Computed values

Within PBEsol, with the gap widened to HSE06's, BaHfN₂ (P4/nmm) is found to have an ε∞ (scissor-corrected to the HSE06 gap) of 6.2 and a total (electronic + ionic) dielectric constant with the gap shifted to that of HSE06 of 31.4.
BaZnO₂ (P3₁21) was studied in PBEsol, with the gap widened to HSE06's, where its ε∞ (scissor-corrected to the HSE06 gap) equals 3.7 and its total (electronic + ionic) dielectric constant with the gap shifted to that of HSE06 equals 15.6.
Within PBEsol, with the gap widened to HSE06's, wurtzite ZnS (P63mc) is found to have an ε∞ (scissor-corrected to the HSE06 gap) of 5.2 and a total (electronic + ionic) dielectric constant with the gap shifted to that of HSE06 of 8.6.
AgCd₂InS₄ (I4̄2m) was studied in PBEsol, with the gap widened to HSE06's, where its ε∞ (scissor-corrected to the HSE06 gap) equals 5.8 and its total (electronic + ionic) dielectric constant with the gap shifted to that of HSE06 equals 9.2.